Computed values

- GeMgO$_{6}$Sn$_{4}$ in #99, under 1.5 GPa pressure: rev-vdW-DF2 calculated energy gap 0.54 eV
- ordered Ga$_{0.875}$Al$_{0.125}$N in #156: HSE06@PBE calculated energy gap 3.38 eV
- S$_{4}$WZr in #187, +2% (0001) biaxial strain: GFN1-xTB (tight binding) (remark: doubtful: it relaxed to a cell whose proportions differ from the given one's by over 8%) calculated energy gap 0.00 eV
- Al$_{2}$LaO$_{6}$Y in #123: HSE06@PBE calculated energy gap 4.85 eV